Simulation summary

compound  space group  theory  remark  result
Co2IrSi4W2  #156  PET-OMat-S (machine-learned potential)  -  G_H 74.96 GPa; aggregate Young's modulus Y (VRH) 198.1 GPa; C11 286.4 GPa; C12 139.3 GPa; C13 128.0 GPa; C33 295.6 GPa
Au5ScS4  P-1  PET-MAD-S 1.6 (machine-learned potential)  -  G_H 16.96 GPa; aggregate Young's modulus Y (VRH) 46.61 GPa; ν (Hill average) 0.374; isotropic aggregate V_P 3.045 km/s; polycrystalline transverse sound velocity 1.365 km/s; θ_D^el 165.8 K
IrMn8  #139  DFT (PBEsol)  not the ground state; doubtful  G_H 158.6 GPa; aggregate Young's modulus Y (VRH) 408.1 GPa; C11 566.0 GPa; C12 144.3 GPa; C13 246.9 GPa; C33 461.4 GPa
Co2Ge3La2PbSi2  #46  MACE-MPA-0 (machine-learned potential)  -  G_H 41.53 GPa; aggregate Young's modulus Y (VRH) 107.9 GPa; ω_max(Γ) of the simulation cell 325.1 cm-1; total-energy difference E − E(ordered C2) -11.62 meV per atom; ν (Hill average) 0.299; isotropic aggregate V_P 4.410 km/s
Cd2SeTe3Zn2  #115  MACE-MPA-0 (machine-learned potential)  -  G_H 16.07 GPa; aggregate Young's modulus Y (VRH) 42.77 GPa; C11 68.13 GPa; C12 20.69 GPa; C13 36.20 GPa; C33 57.57 GPa
ClH3K2Pd  #38  PET-MAD-S 1.6 (machine-learned potential)  -  G_H 9.02 GPa; aggregate Young's modulus Y (VRH) 21.49 GPa; ν (Hill average) 0.192; isotropic aggregate V_P 2.930 km/s; polycrystalline transverse sound velocity 1.810 km/s; θ_D^el 221.9 K
Hg4Se5TeZn2  #156  Stillinger-Weber (force field)  -  G_H 20.14 GPa; aggregate Young's modulus Y (VRH) 53.92 GPa; C11 84.56 GPa; C12 43.49 GPa; C13 39.31 GPa; C33 86.96 GPa
Ti2Sn  P63/mmc  WC  -  G_H 62.70 GPa; aggregate Young's modulus Y (VRH) 161.3 GPa; C11 223.9 GPa; C12 115.7 GPa; C13 46.96 GPa; C33 268.2 GPa
As4Ba3Bi  #71  optB88-vdW  -  G_H 17.86 GPa; aggregate Young's modulus Y (VRH) 46.37 GPa; ν (Hill average) 0.298; isotropic aggregate V_P 3.366 km/s; polycrystalline transverse sound velocity 1.805 km/s; θ_D^el 183.7 K
Sr3MgFe2O9  P3m1  PET-OMat-S (machine-learned potential)  -  G_H 65.77 GPa; aggregate Young's modulus Y (VRH) 163.6 GPa; C11 195.1 GPa; C12 61.15 GPa; C13 62.23 GPa; C33 194.6 GPa
CdHgS4Zn2  #121  MACE-MPA-0 (machine-learned potential)  -  G_H 22.82 GPa; aggregate Young's modulus Y (VRH) 60.60 GPa; C11 74.36 GPa; C12 48.91 GPa; C13 50.44 GPa; C33 80.97 GPa
Cd2HgS3  #9  r2SCAN meta-GGA  -  G_H 16.28 GPa; aggregate Young's modulus Y (VRH) 44.81 GPa; ν (Hill average) 0.377; isotropic aggregate V_P 3.826 km/s; polycrystalline transverse sound velocity 1.702 km/s